Compound	Symmetry	Functional	Remark	Energy of formation [eV/atom]
Fe<sub>2</sub>Co<sub>3</sub>PdPt	#8	AM05	doubtful: it includes the strain energy of another functional's geometry	0.0
Hf<sub>2</sub>PdNi<sub>3</sub>Al<sub>2</sub>	#156	PBEsol	-	-0.7